Simulation summary

Calculations on a sheet of PtTe2 with PBE0@PBE yield an ionization potential of 5.37 eV. Calculations on a nanosheet of MnNi2Cl6 with PBEsol yield an ionization potential of 5.94 eV. With HSE06@PBE, we obtain for a sheet of Bi2OSe2 an ionization potential of 5.70 eV. Calculations on a sheet of GaS (+2.4% biaxial strain in its plane) with r²SCAN+SOC yield an ionization potential of 6.28 eV. With BLYP, we obtain for a nanosheet of TiSTe (uniaxial Δa/a0 = +2%, with a the shortest lattice vector) (remark: doubtful) an ionization potential of 4.69 eV. With HSE06@PBE, we obtain for a sheet of WSeTe (+2.25% uniaxial strain along a shortest lattice vector, other dimensions held) (remark: doubtful) an ionization potential of 5.42 eV. Calculations on a nanosheet of manganic chloride (MnCl3) with r2SCAN yield an ionization potential of 6.78 eV. Calculations on a sheet of CdSnO2 (on the lattice of PbSnO2) with HSE06@PBE yield an ionization potential of 5.00 eV.